Simulation summary

formula  symmetry  system  theory  cell volume per atom [Å3/atom]
tetragonal ZnMg5O6  P-4m2  at 6 GPa  PBEsol+D3(BJ)  13.8